Relaxed structures from a DFT study of a C vacancy near the interface of SiO2 on 4H-SiC(1-100)

They can include metastable forms and reference structures, such as a clean host or a free molecule. Learned potentials proposed many of the starting structures, and made any amorphous part.

A periodic cell (C79H4O69Si112), relaxed in r2SCAN:
264
Lattice="12.3112 0 0 0 10.0772 0 -0.1149 0.7693 25.09" pbc="T T T"
C 4.6 7.145 0.14
Si 7.626 5.114 0.157
Si 4.528 5.232 0.153
C 7.763 7.021 0.185
C 1.491 7.149 0.246
H 3.043 9.998 0.178
Si 10.763 5.095 0.323
Si 1.482 5.259 0.312
C 10.748 6.988 0.363
C 6.076 4.513 1.012
Si 6.161 7.718 1.029
Si 6.103 2.627 1.125
Si 3.03 2.751 1.119
C 9.162 4.477 1.082
Si 3.062 7.729 1.134
Si 9.185 2.632 1.213
Si 12.298 2.618 1.159
C -0.006 4.504 1.174
C 3.04 4.645 1.18
Si 9.215 7.703 1.185
Si 12.278 7.726 1.191
C 3.047 9.598 1.202
C 6.167 9.595 1.163
C 9.198 9.592 1.186
C 12.236 9.605 1.2
Si 1.503 0.169 2.045
Si 4.598 0.168 2.026
C 1.532 2.061 2.031
C 4.555 2.066 2
Si 7.667 0.083 2.112
Si 10.724 0.15 2.102
C 7.638 1.987 2.058
C 10.745 2.045 2.071
Si 6.098 5.149 2.818
C 6.129 7.045 2.806
Si 9.197 5.143 2.861
Si 3.05 5.229 2.944
Si 12.283 5.18 2.947
C 9.221 7.037 2.924
C 3.063 7.119 2.933
C 12.278 7.082 2.961
C 7.645 4.492 3.691
Si 7.654 2.641 3.797
Si 1.516 2.695 3.815
Si 4.577 2.687 3.794
Si 10.74 2.68 3.833
C 1.514 4.586 3.84
C 4.591 4.577 3.796
C 10.727 4.567 3.81
Si 7.647 7.501 3.822
Si 1.515 7.738 3.829
Si 4.631 7.733 3.783
Si 10.722 7.714 3.846
C 1.503 9.625 3.827
C 4.605 9.621 3.809
C 7.668 9.484 3.911
C 10.731 9.602 3.861
Si 3.055 0.178 4.7
Si 6.131 0.156 4.726
Si 12.279 0.179 4.725
C 3.049 2.074 4.699
C 6.122 2.057 4.687
C 9.193 2.056 4.714
C 12.282 2.076 4.711
Si 9.2 0.15 4.755
Si 7.646 5.275 5.383
Si 1.508 5.243 5.61
Si 4.615 5.255 5.567
Si 10.713 5.255 5.584
C 1.517 7.138 5.617
C 10.641 7.145 5.633
C 4.718 7.151 5.585
Si 6.143 2.739 6.444
C 6.154 4.651 6.424
C 9.166 4.666 6.439
Si 3.049 2.73 6.464
Si 9.192 2.746 6.475
Si 12.275 2.735 6.478
C 3.065 4.626 6.481
C 12.26 4.629 6.485
Si 3.105 7.765 6.488
Si 12.243 7.767 6.513
C 3.06 9.65 6.486
C 6.141 9.695 6.518
C 9.222 9.706 6.547
C 12.277 9.652 6.507
Si 6.314 7.835 6.577
Si 9.065 7.845 6.616
C 4.598 2.122 7.325
Si 10.76 0.238 7.412
Si 7.677 0.253 7.4
C 1.5 2.107 7.354
C 7.666 2.135 7.367
C 10.747 2.142 7.396
Si 1.511 10.284 7.375
Si 4.592 10.299 7.368
Si 6.141 5.259 8.22
Si 3.063 5.25 8.274
Si 9.196 5.269 8.251
Si 12.26 5.255 8.276
C 3.075 7.144 8.273
C 6.161 7.144 8.302
C 12.271 7.147 8.296
C 9.215 7.153 8.342
Si 1.491 2.728 9.126
Si 4.6 2.739 9.081
Si 7.667 2.748 9.135
C 1.493 4.618 9.142
C 7.659 4.63 9.103
C 4.6 9.65 9.135
Si 10.752 2.752 9.189
C 4.621 4.626 9.157
C 10.722 4.641 9.202
Si 1.519 7.772 9.152
Si 4.625 7.765 9.159
Si 7.681 7.781 9.213
Si 10.742 7.785 9.212
C 1.506 9.66 9.159
C 7.684 9.67 9.168
C 10.763 9.675 9.191
C 3.057 2.079 9.914
C 6.113 2.104 9.968
C 9.2 2.114 10.031
Si 3.063 10.258 10.017
Si 6.131 10.298 10.014
C -0.011 2.131 10.11
Si -0.017 10.304 10.094
Si 9.222 10.309 10.066
Si 1.488 5.265 10.914
Si 7.65 5.267 10.855
C 4.666 7.145 10.945
C 1.522 7.156 10.932
Si 4.654 5.251 10.98
Si 10.72 5.291 11.02
C 7.684 7.164 10.983
C 10.72 7.184 11.02
Si 3.04 2.729 11.614
Si 6.07 2.706 11.722
C 3.039 4.617 11.742
Si 9.214 2.717 11.805
C 9.125 4.592 11.781
Si 3.11 7.726 11.784
Si -0.02 7.793 11.825
C 3.075 9.598 11.803
C 6.14 9.705 11.781
Si -0.011 2.785 11.93
C 6.21 4.579 11.864
C -0.042 4.679 11.925
Si 6.171 7.831 11.858
Si 9.183 7.847 11.906
C -0.014 9.657 11.892
C 9.224 9.724 11.857
C 4.518 2.118 12.596
C 7.607 2.146 12.642
C 1.615 2.079 12.652
C 10.741 2.118 12.725
Si 1.571 10.252 12.698
Si 4.591 10.306 12.665
Si 7.651 10.357 12.694
Si 10.767 10.322 12.803
O 8.7 4.978 13.153
O 3.275 6.952 13.239
O -0.051 7.131 13.327
Si 7.157 4.48 13.53
Si 2.993 5.358 13.454
O 6.374 7.525 13.488
O 8.977 7.593 13.538
Si 0.087 5.529 13.617
H 10.675 2.511 13.75
O 7.311 2.867 13.894
O 2.125 2.549 13.955
Si 3.769 2.799 14.13
H 4.62 9.851 14.071
O 1.566 5.258 14.197
O 1.721 9.747 14.23
O 7.609 9.747 14.21
O 4.011 4.427 14.327
Si 7.652 8.116 14.358
O 10.823 9.847 14.372
O 11.382 5.101 14.796
O 6.654 5.149 14.877
O 4.205 2.092 15.491
O 2.793 7.759 15.737
Si 1.757 9.015 15.668
O 7.642 7.821 15.948
Si 11.185 9.415 15.896
O 0.235 8.525 15.96
O 11.016 3.102 16.449
Si 11.329 4.69 16.361
Si 6.106 5.179 16.394
O 5.071 6.426 16.462
O 9.954 8.675 16.603
O 11.514 0.618 16.806
Si 3.982 7.543 16.832
O 2.272 10.109 16.762
Si 4.194 2.851 16.922
O 5.483 3.799 16.965
O 2.949 3.873 17.079
O 0.443 4.941 17.131
O 10.114 5.46 17.077
O 4.619 9.042 17.102
O 7.41 5.285 17.294
Si 8.508 8.351 17.25
Si 11.694 2.041 17.467
O 0.933 2.433 17.707
Si 3.58 10.162 17.732
Si 1.528 3.937 17.826
O 4.163 1.588 17.942
Si 8.801 5.537 18.021
O 7.772 9.637 17.964
O 3.237 7.116 18.213
O 8.688 7.147 18.358
O 11.027 2.144 18.928
O 8.909 4.358 19.149
O 3.181 9.602 19.203
O 1.81 4.337 19.364
Si 8.018 10.198 19.499
Si 3.33 8.019 19.559
O 9.592 9.786 19.618
O 7.889 1.78 19.771
O 4.819 7.773 20.131
Si 8.563 3.237 20.306
O 11.701 8.151 20.337
Si 11.278 2.151 20.529
O 2.09 7.6 20.48
O 7.014 9.311 20.474
Si 10.676 9.364 20.737
Si 1.204 4.329 20.861
O 0.199 3.072 21.005
O 11.538 10.71 21.042
O 9.901 2.776 21.102
O 0.388 5.725 21.053
Si 0.611 7.332 21.068
Si 6.113 8.054 21.055
O 6.943 6.664 21.21
O 7.77 4.161 21.413
O 2.432 4.12 21.931
O 9.682 8.952 21.936
Si 7.799 5.628 22.134
O 9.247 6.394 22.329
O 5.489 8.301 22.521
O 0.607 7.873 22.578
Si 9.384 7.858 23.053
O 2.929 8.925 23.108
Si 2.734 4.473 23.48
Si 4.467 8.882 23.606
O 4.086 5.383 23.733
O 7.303 5.439 23.679
Si 1.402 8.759 23.651
O 0.774 10.275 23.693
O 4.96 10.445 23.742
O 7.646 0.831 23.861
O 10.495 0.815 23.897
O 1.452 5.39 23.901
O 8.004 8.197 23.887
H 10.736 5.457 24.001
O 10.657 8.089 24.037
Si 11.982 1.001 24.571
Si 6.173 1.058 24.557
Si 9.067 1.142 24.603
O 2.853 3.23 24.561
O 5.958 2.667 24.735
O -0.098 2.622 24.768
O 9.079 2.764 24.803

A periodic cell (C79H4O69Si112), relaxed in r2SCAN:
264
Lattice="12.3112 0 0 0 10.0772 0 -0.1149 0.7693 25.09" pbc="T T T"
Si 7.644 5.192 0.204
Si 4.556 5.301 0.188
C 7.794 7.094 0.224
C 1.53 7.2 0.236
C 4.656 7.214 0.191
H 3.071 10.041 0.177
Si 1.505 5.311 0.313
Si 10.766 5.169 0.358
C 10.775 7.062 0.359
Si 3.053 2.797 1.122
C 6.096 4.609 1.075
C 9.17 4.572 1.149
Si 3.092 7.778 1.14
Si 6.22 7.801 1.108
Si 0.01 2.672 1.153
Si 6.119 2.722 1.151
Si 9.209 2.73 1.232
C 0.011 4.557 1.171
C 3.057 4.691 1.187
Si 0.008 7.781 1.169
Si 9.252 7.79 1.191
C 3.075 9.646 1.202
C 6.204 9.683 1.172
C 9.224 9.686 1.175
C 12.266 9.659 1.185
Si 1.528 0.21 2.038
Si 4.623 0.216 2.029
C 1.552 2.103 2.028
C 4.575 2.114 2.008
Si 7.699 0.234 2.087
Si 10.756 0.213 2.087
C 7.657 2.133 2.079
C 10.769 2.107 2.069
Si -0.007 5.22 2.944
Si 9.193 5.245 2.938
Si 6.131 5.255 2.908
C 0.026 7.119 2.922
C 3.097 7.147 2.923
C 9.282 7.133 2.93
Si 3.065 5.258 2.951
C 6.238 7.152 2.954
Si 1.532 2.716 3.814
Si 4.588 2.708 3.802
Si 10.766 2.734 3.829
C 1.525 4.604 3.84
C 4.596 4.597 3.812
C 10.744 4.615 3.814
C 7.643 4.656 3.849
Si 1.551 7.755 3.821
Si 4.642 7.755 3.806
Si 10.812 7.754 3.81
C 1.526 9.643 3.817
C 4.622 9.642 3.81
C 10.767 9.648 3.843
C 7.717 9.696 3.834
Si 7.663 2.745 3.852
Si 7.86 7.835 3.913
Si -0.004 0.201 4.716
Si 3.071 0.18 4.698
Si 6.158 0.172 4.704
Si 9.241 0.246 4.722
C -0.013 2.097 4.707
C 3.057 2.076 4.7
C 6.126 2.071 4.699
C 9.223 2.13 4.71
Si 1.492 5.223 5.616
Si 4.546 5.183 5.595
Si 10.719 5.248 5.588
C 1.521 7.117 5.602
C 4.574 7.077 5.574
C 10.798 7.13 5.571
Si 7.496 5.27 5.676
Si 9.231 7.841 6.294
C 6.191 9.515 6.448
Si 3.04 2.674 6.477
Si 6.102 2.654 6.473
Si 9.19 2.737 6.483
Si 12.275 2.718 6.481
C 6.031 4.504 6.514
C 3.021 4.566 6.506
C 12.247 4.603 6.492
C 9.153 4.652 6.468
Si 6.152 7.537 6.461
Si 3.056 7.722 6.487
Si -0.016 7.752 6.494
C -0.018 9.641 6.49
C 3.056 9.605 6.473
C 9.25 9.699 6.485
C 4.581 2.005 7.332
C 7.657 2.063 7.348
Si 4.611 10.182 7.344
C 1.489 2.069 7.359
C 10.745 2.12 7.389
Si 7.688 10.241 7.357
Si 1.516 10.254 7.373
Si 10.766 10.296 7.389
C 9.159 7.145 8.149
Si 9.176 5.253 8.239
Si 3.031 5.2 8.289
Si 6.082 5.173 8.266
Si 12.242 5.226 8.276
C 3.045 7.096 8.273
C 6.119 7.063 8.267
C 12.26 7.119 8.272
Si 1.473 2.686 9.129
Si 4.578 2.664 9.082
Si 7.654 2.692 9.118
C 7.641 4.579 9.095
Si 4.602 7.703 9.15
Si 7.66 7.737 9.12
Si 10.699 7.757 9.122
C 4.594 9.582 9.121
C 7.675 9.62 9.132
Si 10.736 2.724 9.181
C 1.464 4.577 9.152
C 4.573 4.555 9.186
C 10.699 4.618 9.198
Si 1.497 7.732 9.152
C 1.494 9.617 9.152
C 10.749 9.643 9.157
C 3.036 2.025 9.918
C 6.101 2.05 9.96
C 9.187 2.072 10.017
Si 3.053 10.207 10.005
Si 6.125 10.244 9.989
Si 9.209 10.267 10.037
C -0.032 2.094 10.105
Si -0.034 10.265 10.078
Si 7.631 5.222 10.84
Si 1.462 5.223 10.92
C 1.5 7.114 10.93
C 4.647 7.089 10.937
C 7.672 7.122 10.913
C 10.685 7.15 10.948
Si 4.624 5.196 10.993
Si 10.696 5.257 11.004
Si 3.019 2.683 11.615
Si 6.054 2.661 11.713
Si 9.196 2.677 11.791
C 3.008 4.572 11.753
C 9.106 4.554 11.771
Si 3.093 7.683 11.778
Si 6.165 7.784 11.822
Si 12.255 7.756 11.787
C 3.063 9.553 11.791
C 6.128 9.659 11.758
C 9.21 9.685 11.828
Si -0.033 2.746 11.926
C 6.192 4.534 11.857
C 12.24 4.642 11.923
Si 9.162 7.81 11.855
C -0.034 9.617 11.875
C 4.501 2.076 12.593
C 7.591 2.103 12.629
C 1.593 2.035 12.651
C 10.718 2.077 12.715
Si 1.555 10.206 12.686
Si 4.581 10.261 12.651
Si 7.639 10.315 12.667
Si 10.748 10.282 12.789
O 8.684 4.933 13.145
O 3.257 6.915 13.236
O 12.19 7.096 13.29
Si 7.142 4.434 13.52
Si 2.961 5.323 13.457
O 6.383 7.475 13.45
O 8.97 7.55 13.491
Si 0.047 5.502 13.609
H 10.649 2.468 13.741
O 7.298 2.821 13.884
O 2.105 2.508 13.952
Si 3.749 2.763 14.127
H 4.62 9.802 14.055
O 1.529 5.246 14.193
O 1.715 9.696 14.216
O 7.605 9.705 14.182
O 3.978 4.393 14.33
Si 7.654 8.075 14.327
O 10.814 9.82 14.363
O 11.355 5.09 14.805
O 6.632 5.111 14.86
O 4.19 2.07 15.492
Si 1.754 8.987 15.665
O 2.786 7.728 15.752
O 7.649 7.803 15.924
Si 11.181 9.407 15.893
O 0.227 8.511 15.961
Si 11.327 4.683 16.371
Si 6.107 5.154 16.384
O 11.014 3.095 16.458
O 5.078 6.408 16.456
O 9.949 8.67 16.604
O 2.275 10.093 16.745
O 11.513 0.613 16.801
Si 3.989 7.522 16.835
Si 4.191 2.836 16.92
O 5.485 3.777 16.961
O 2.955 3.865 17.092
O 0.448 4.932 17.128
O 10.126 5.456 17.107
O 4.621 9.026 17.09
Si 8.497 8.348 17.238
O 7.425 5.259 17.263
Si 11.699 2.034 17.471
O 0.939 2.425 17.708
Si 3.582 10.147 17.718
Si 1.53 3.932 17.833
O 4.164 1.571 17.937
Si 8.794 5.534 18.023
O 7.773 9.64 17.96
O 3.27 7.096 18.229
O 8.66 7.144 18.348
O 11.042 2.152 18.936
O 8.886 4.371 19.169
O 3.182 9.591 19.189
O 1.804 4.344 19.371
Si 8.027 10.206 19.497
Si 3.341 8.015 19.565
O 9.602 9.794 19.609
O 7.9 1.789 19.791
O 4.82 7.788 20.167
Si 8.566 3.252 20.333
O 11.696 8.16 20.363
Si 11.293 2.168 20.538
O 2.09 7.603 20.474
O 7.026 9.316 20.473
Si 10.677 9.383 20.743
Si 1.216 4.348 20.877
O 11.547 0.647 21.045
O 0.216 3.085 21.025
O 9.917 2.797 21.11
O 0.394 5.741 21.076
Si 0.618 7.349 21.082
Si 6.122 8.072 21.076
O 6.939 6.674 21.242
O 7.795 4.182 21.459
O 2.458 4.165 21.941
O 9.668 9.001 21.941
Si 7.809 5.656 22.174
O 9.245 6.446 22.354
O 5.525 8.351 22.548
O 0.648 7.915 22.582
Si 9.383 7.914 23.069
O 2.979 8.97 23.131
Si 2.768 4.529 23.489
Si 1.443 8.808 23.647
Si 4.517 8.944 23.638
O 7.325 5.492 23.729
O 0.803 10.323 23.681
O 4.997 10.514 23.75
O 4.115 5.448 23.762
O 7.673 0.931 23.86
O 10.522 0.899 23.884
O 1.478 5.437 23.905
O 8.014 8.271 23.918
H 10.688 5.506 24.042
O 10.674 8.143 24.03
Si 6.2 1.143 24.564
Si 12.015 1.059 24.557
Si 9.099 1.238 24.598
O 2.888 3.28 24.563
O -0.064 2.679 24.761
O 5.985 2.753 24.76
O 9.103 2.86 24.818

A periodic cell (C79H4O69Si112, charge +1, net moment 1 μB), relaxed in r2SCAN:
264
Lattice="12.3112 0 0 0 10.0772 0 -0.1149 0.7693 25.09" pbc="T T T"
C 4.605 7.173 0.147
Si 7.626 5.144 0.167
Si 4.529 5.259 0.157
C 7.763 7.051 0.199
C 1.492 7.17 0.24
H 3.04 10.018 0.171
Si 10.76 5.123 0.334
Si 1.484 5.28 0.306
C 10.746 7.015 0.378
C 6.078 4.551 1.035
Si 6.162 7.754 1.029
Si 6.099 2.666 1.127
Si 3.03 2.773 1.114
C 9.159 4.516 1.109
Si 3.058 7.751 1.123
Si 12.301 2.64 1.154
Si 9.19 2.67 1.217
C -0.005 4.525 1.174
C 3.04 4.666 1.181
Si 9.212 7.74 1.193
Si 12.285 7.749 1.183
C 3.047 9.619 1.196
C 6.169 9.631 1.159
C 9.198 9.629 1.183
C 12.238 9.628 1.193
Si 1.503 0.188 2.037
Si 4.595 0.193 2.016
C 1.533 2.08 2.03
C 4.555 2.089 2.001
Si 7.668 0.145 2.087
Si 10.73 0.175 2.093
C 7.638 2.043 2.063
C 10.747 2.069 2.071
Si 6.1 5.184 2.841
C 6.134 7.085 2.838
Si 3.047 5.244 2.94
Si 9.194 5.178 2.887
Si 12.287 5.195 2.943
C 3.057 7.134 2.922
C 9.211 7.076 2.961
C 12.283 7.098 2.952
C 7.644 4.549 3.741
Si 1.517 2.706 3.811
Si 4.572 2.702 3.791
Si 7.654 2.671 3.81
Si 10.747 2.697 3.83
C 1.515 4.597 3.84
C 4.589 4.593 3.8
C 10.73 4.586 3.814
Si 1.516 7.75 3.823
Si 7.646 7.665 3.769
Si 10.746 7.735 3.84
Si 4.606 7.753 3.775
C 1.504 9.636 3.822
C 4.601 9.637 3.803
C 7.67 9.562 3.883
C 10.738 9.619 3.856
Si 3.051 0.188 4.696
Si 6.122 0.182 4.708
Si 9.213 0.177 4.74
Si 12.286 0.19 4.722
C 3.048 2.082 4.699
C 6.118 2.073 4.688
C 9.199 2.075 4.715
C 12.285 2.086 4.711
Si 7.644 5.184 5.491
Si 1.509 5.237 5.611
Si 4.595 5.236 5.571
Si 10.732 5.242 5.588
C 1.519 7.133 5.61
C 4.66 7.136 5.569
C 10.701 7.134 5.619
C 6.13 4.62 6.448
Si -0.03 2.727 6.481
Si 3.047 2.72 6.467
Si 6.134 2.712 6.453
Si 9.203 2.723 6.485
C 3.06 4.614 6.488
C 9.187 4.643 6.462
C 12.266 4.619 6.492
Si 3.076 7.76 6.491
Si 6.163 7.806 6.527
Si 12.277 7.764 6.517
C -0.027 9.648 6.502
C 3.058 9.644 6.48
C 6.148 9.664 6.489
C 9.226 9.686 6.524
Si 9.223 7.832 6.585
C 4.596 2.099 7.327
Si 10.771 0.227 7.414
C 1.502 2.099 7.358
C 7.667 2.11 7.361
C 10.752 2.126 7.398
Si 1.514 10.28 7.38
Si 4.588 10.281 7.365
Si 7.681 10.301 7.394
Si 6.136 5.235 8.234
Si 3.061 5.237 8.281
Si 9.207 5.248 8.267
Si 12.266 5.244 8.284
C -0.033 7.138 8.293
C 3.075 7.133 8.269
C 6.173 7.127 8.252
C 9.216 7.14 8.304
Si 1.494 2.717 9.133
Si 4.601 2.723 9.088
Si 7.67 2.729 9.138
C 1.496 4.608 9.148
C 7.662 4.616 9.102
Si 4.626 7.753 9.149
C 4.606 9.635 9.126
Si 10.757 2.739 9.197
C 4.619 4.612 9.161
C 10.729 4.629 9.208
Si 1.523 7.763 9.161
Si 7.686 7.774 9.187
Si 10.751 7.775 9.209
C 1.51 9.649 9.158
C 7.688 9.656 9.156
C 10.765 9.663 9.185
C 3.06 2.066 9.917
C 6.116 2.09 9.967
C 9.203 2.102 10.03
Si 3.067 10.247 10.02
Si 6.135 10.285 10.011
C -0.008 2.12 10.113
Si -0.012 10.293 10.098
Si 9.226 10.297 10.065
Si 1.491 5.253 10.923
Si 7.653 5.254 10.858
C 1.527 7.145 10.934
C 4.676 7.131 10.928
Si 4.657 5.236 10.986
Si 10.725 5.278 11.028
C 7.688 7.152 10.954
C 10.721 7.172 11.008
Si 3.044 2.717 11.62
Si 6.073 2.694 11.727
C 3.043 4.606 11.745
Si 9.217 2.705 11.809
C 9.128 4.581 11.782
Si 3.119 7.716 11.781
Si -0.018 7.784 11.824
Si 6.179 7.82 11.848
C 3.082 9.586 11.799
C 6.144 9.693 11.773
C 9.228 9.713 11.85
Si -0.007 2.774 11.938
C 6.213 4.568 11.863
C -0.037 4.669 11.93
Si 9.184 7.837 11.896
C -0.011 9.646 11.89
C 4.521 2.106 12.598
C 7.611 2.134 12.641
C 1.619 2.067 12.655
C 10.743 2.107 12.726
Si 1.576 10.239 12.702
Si 4.597 10.294 12.666
Si 7.655 10.345 12.691
Si 10.77 10.31 12.807
O 8.702 4.965 13.152
O 3.297 6.942 13.229
O -0.061 7.122 13.322
Si 7.16 4.468 13.537
Si 3.001 5.351 13.459
O 6.385 7.508 13.471
O 8.977 7.578 13.523
Si 0.088 5.522 13.626
H 10.676 2.498 13.752
O 7.312 2.854 13.892
O 2.129 2.542 13.954
Si 3.773 2.788 14.138
H 4.63 9.833 14.068
O 1.572 5.263 14.196
O 1.731 9.728 14.228
O 7.612 9.731 14.202
O 4.017 4.416 14.326
Si 7.656 8.101 14.355
O 10.827 9.836 14.371
O 11.383 5.092 14.799
O 6.653 5.141 14.876
O 4.21 2.082 15.494
O 2.797 7.747 15.739
Si 1.762 9.004 15.674
O 7.645 7.812 15.942
Si 11.188 9.41 15.901
O 0.237 8.519 15.959
O 11.018 3.096 16.449
Si 11.332 4.684 16.368
Si 6.11 5.17 16.399
O 5.074 6.417 16.464
O 9.952 8.668 16.597
O 11.514 0.613 16.81
Si 3.986 7.533 16.838
O 2.279 10.102 16.76
Si 4.2 2.842 16.928
O 5.49 3.789 16.965
O 2.955 3.864 17.08
O 0.45 4.935 17.127
O 10.12 5.457 17.084
O 4.623 9.032 17.105
Si 8.507 8.349 17.25
O 7.42 5.277 17.289
Si 11.697 2.037 17.471
O 0.936 2.427 17.708
Si 3.586 10.155 17.734
Si 1.533 3.931 17.826
O 4.17 1.578 17.945
Si 8.804 5.536 18.025
O 7.773 9.638 17.96
O 3.241 7.108 18.22
O 8.684 7.146 18.358
O 11.03 2.147 18.932
O 8.908 4.365 19.162
O 3.183 9.597 19.204
O 1.81 4.337 19.364
Si 8.016 10.205 19.495
Si 3.328 8.015 19.563
O 9.59 9.79 19.619
O 7.89 1.786 19.777
O 4.812 7.768 20.15
Si 8.566 3.241 20.315
O 11.691 8.151 20.344
Si 11.281 2.155 20.532
O 2.084 7.604 20.485
O 7.012 9.316 20.47
Si 10.674 9.371 20.737
Si 1.204 4.332 20.86
O 0.202 3.074 21.015
O 11.54 10.712 21.045
O 9.904 2.778 21.109
O 0.386 5.728 21.06
Si 0.605 7.334 21.067
Si 6.113 8.063 21.056
O 6.945 6.674 21.226
O 7.781 4.169 21.433
O 2.438 4.133 21.931
O 9.68 8.971 21.945
Si 7.801 5.637 22.145
O 9.243 6.413 22.356
O 5.502 8.326 22.53
O 0.601 7.883 22.58
Si 9.377 7.882 23.062
O 2.932 8.939 23.11
Si 2.74 4.491 23.474
Si 1.401 8.775 23.638
Si 4.471 8.909 23.6
O 4.091 5.403 23.742
O 7.303 5.457 23.698
O 0.776 10.294 23.689
O 4.956 10.475 23.744
O 10.497 0.849 23.892
O 7.645 0.871 23.858
O 1.457 5.406 23.902
O 8.002 8.233 23.906
H 10.714 5.48 24.014
O 10.645 8.121 24.057
Si 6.17 1.095 24.546
Si 11.986 1.026 24.559
Si 9.07 1.18 24.593
O 2.859 3.249 24.561
O 5.96 2.703 24.741
O -0.093 2.645 24.766
O 9.078 2.801 24.809
